Nd2MgRuO6 (P21/c) by r2SCAN → rms displacement at 298 K (Nd, a) 0.077 Å, rms displacement at 298 K (Nd, b) 0.079 Å, rms displacement at 298 K (Nd, c) 0.078 Å, rms displacement at 298 K (Mg, a) 0.071 Å, rms displacement at 298 K (Mg, b) 0.077 Å, rms displacement at 298 K (Mg, c) 0.072 Å
CaYAsSe (R3m) by r2SCAN+rVV10 → highest phonon frequency 265 cm-1, highest longitudinal phonon frequency at gamma 265 cm-1, mean phonon frequency 154 cm-1, Debye temperature of the mean phonon frequency 295 K, widest phonon gap 0 cm-1, zero point energy 28.6 meV/atom
BaPt2O6 (P-31m) by r2SCAN → volume 15.3 Å³/atom
wolframite-type MnMoO4 (P2/c), at 300 K by r2SCAN+U → lattice thermal conductivity within one 100 nm grain (a) 3.6 W/(m K), lattice thermal conductivity within one 100 nm grain (b) 2.2 W/(m K), lattice thermal conductivity within one 100 nm grain (c) 5.9 W/(m K)